Calculated properties

amorphous SiO2 with 4.1 OH per nm², reaction [C5H9O2]* + Mo(CO)6 → [C5H9O2]Mo(CO)5* + CO at a full inhibitor layer of pivalic acid (bound by tBuCOOH + OH* → C5H9O2* + H2O; 2.8 per nm²), less one molecule per cell,, 1.45 nm² cell / r2SCAN+rVV10 (remark: not checked against measurements; an unconfirmed saddle; one patch of a glass that a learned potential made; the slab has a lower form) / ETS relative to the separated reactants 0.66 eV / activation energy Ea referenced to the adsorbed state 1.33 eV
Rh in No. 225, Sb substituting for Rh at the (111) coherent twin boundary / RPBE on r2SCAN geometries (remark: not checked against measurements) / E_seg at the site nearest the fault plane, negative for binding -0.035 eV / E_seg at the most stable site near the fault, negative for binding -0.044 eV
interstitial H in amorphous InGaZnO4 of low density (4.75 g/cm³), 168-atom sample no. 8 / DD-PBE0 + transition-state theory with r2SCAN prefactors (remark: a learned potential made the glass; the activation energy is too high, to judge by measurements) / Ea from an Arrhenius fit of the defect diffusivity over 100–400 °C, charge state +1 1.82 eV / log10 of the pre-exponential factor of the diffusion coefficient in cm²/s, q = +1, from 100 to 400 °C -2.0
HfIr3 in Pm-3m, r2SCAN structure / r2SCAN+SOC / ρ₀ × λ, isotropic constant electron mean free path 8.98 ×10⁻¹⁶ Ω m²